With GGA-PBEsol, we obtain for a neutral vacant K site (6-fold site) in rhombohedral tetrapotassium cadmium hexachloride (K4CdCl6) in R-3c, rhombohedral (44-atom host supercell, chemical potentials taken from the elemental phases) (remark: doubtful) a formation energy E_f of 4.9 eV.

Calculations on a neutral Ga antisite on the Au site in tetragonal Au2GaY3 in P4/mmm, tetragonal (24-atom host supercell, chemical potentials taken from the elemental phases) with GGA-PBEsol yield a formation energy E_f of 0.5 eV.

Calculations on a neutral vacant Y site in trigonal Ir2Mg3Y3Zn in P31m, trigonal (27-atom supercell) with optB88-vdW yield an electronic density of states near the Fermi level (within about 0.4 eV) of 0.625 states/eV per atom.

With GAM, we obtain for a (1 0 0) slab of tetragonal Al2AuLaPt in P4/nmm, tetragonal (8.7 Å slab) an electron work function of 3.7 eV.

Calculations on Ge replacing Al in monoclinic AlAu2Zn2 in P2/c, monoclinic (1 out of 6) with HSE yield an electronic density of states near the Fermi level (within about 0.4 eV) of 0.255 states/eV per atom.

Calculations on a sheet of TaNbAgS4 in P3m1 (2 layers) with r2SCAN+D3(BJ) yield an electronic density of states near the Fermi level (within about 0.2 eV) of 0.374 states/eV per atom.

Calculations on N replacing O (next to 2 Sn and 2 Zn) in monoclinic HfO8SnZn4 in P2/m, monoclinic (1 out of 16) with r2SCAN+D3(BJ)-ATM yield a net spin magnetic moment per cell of 1 μB and a largest on-site spin moment of 0.551 μB.

With r2SCAN+rVV10, we obtain for a neutral interstitial Li atom in monoclinic Al2GeO9Ti2 in C2/m, monoclinic (56-atom supercell) (remark: doubtful: the cell isn't fully relaxed) a net spin magnetic moment per cell of 1 μB and a largest on-site spin moment of 0.282 μB.

With HSE, we obtain for a (1 0 1) slab of tetragonal CaMnSb2 in P4/nmm, tetragonal (4.0 Å slab) (remark: not the ground state; doubtful: it includes the strain energy of another functional's geometry) a surface energy per unit area of 0.5 J/m2.

With r²SCAN, we obtain for a neutral vacant Sb site (site 2 of 3) in triclinic CdI4S8Sb6 in P-1, triclinic (38-atom host supercell, chemical potentials taken from the elemental phases) (remark: doubtful: it includes the strain energy of another functional's geometry) a formation energy E_f of 2.4 eV.

Calculations on rhombohedral Cd4S4SeSn in R3m, rhombohedral with GGA-PBEsol (remark: doubtful: it relaxed to a cell whose proportions differ from the given one's by over 8%) yield an electronic density of states near the Fermi level (within about 0.4 eV) of 0.103 states/eV per atom.

With HSE, we obtain for a (10-10) slab of hexagonal CuPd3 in P6_3/mmc, hexagonal (9.3 Å slab) (remark: doubtful) an electronic density of states near the Fermi level (within about 0.2 eV) of 0.717 states/eV per atom.

With r2SCAN+SOC, we obtain for a (1 0 0) slab of tetragonal Ir2LaZr2 in I4/mmm, tetragonal (9.0 Å slab) (remark: doubtful: it includes the strain energy of another functional's geometry) a surface energy per unit area of 1.7 J/m2.

Calculations on a (1 0 0) slab of orthorhombic Ta5W in Cmmm, orthorhombic (13.8 Å slab) with r2SCAN+SOC (remark: doubtful: it includes the strain energy of another functional's geometry) yield a surface energy per unit area of 2.8 J/m2.

With HSE, we obtain for the (111) surface of MgPt3 in Pm-3m (11.3 Å film) an electronic density of states near the Fermi level (within about 0.2 eV) of 0.691 states/eV per atom.

Calculations on a (1 1 0) slab of cubic AgAuMg2 in Fm-3m, cubic (18.5 Å slab) with r2SCAN+SOC (remark: doubtful: it includes the strain energy of another functional's geometry) yield a surface energy per unit area of 1.0 J/m2.